{"formula": "Ru", "sg": "P63/mmc", "case": "free-standing 1.88 nm thick (10-10) film, 16 atomic layers, both faces Ru-terminated and cut 0.78 Å above the next layer", "xc": "r2SCAN", "remark": "not checked against measurements; magnetic here, unlike the bulk, perhaps spuriously", "formation energy per atom relative to the parent bulk crystal at 0 K [eV atom⁻¹]": 0.286, "excess energy per unit nominal surface area at 0 K [J m⁻²]": 3.17}